When the reaction [C2H2N3]* + Hf(NMe2)4 → NMe2* + [C2H2N3]Hf(NMe2)3 (Hf(NMe2)4 = tetrakis(dimethylamido)hafnium) at a full inhibitor layer of 1,2,4-triazole (bound by triazole + OH* → C2H2N3* + H2O; 3.4 per nm²) on amorphous SiO2 with 4.1 OH per nm² (1.45 nm² cell) is calculated with rev-vdW-DF2//r²SCAN+rVV10 (remark: not checked against measurements; from a constrained structure, not a true saddle; one patch of a glass that a learned potential made; the slab has a lower form), the energy of the transition state with respect to the separated reactants is -0.06 eV and the energy barrier with respect to the adsorbed state is 0.81 eV.